Experimentally, S (orthorhombic, Fddd) at ambient pressure has a band gap of 2.6 eV. HSE06+D3 gives sulfur [C2/c] (pressure: 3 GPa) a calculated E_gap of 2.34 eV.